CaCd [R-3m]
functional: DFT (LDA)
average DOS within approximately ±0.2 eV of the Fermi level: 0.857 states/eV per atom

Ta3Nb3Sn2 [Pmm2], +2% uniaxial strain along [100]
functional: DFT (LDA)
average DOS within approximately ±0.2 eV of the Fermi level: 1.243 states/eV per atom

AuTe2Cl [#63], under uniaxial strain of -0.5% in the [100] direction
functional: DFT-PBE
remark: doubtful
average DOS within approximately ±0.2 eV of the Fermi level: 0.102 states/eV per atom

ordered Si<sub>0.5</sub>Ge<sub>0.25</sub>Sn<sub>0.25</sub> [P-6m2], +2.4% isotropic strain within the (0001) plane
functional: DFT (LDA)
average DOS within approximately ±0.2 eV of the Fermi level: 0.137 states/eV per atom
elastic strain energy: 13.38 meV per atom
average in-plane stress (tensile positive): 3.616 GPa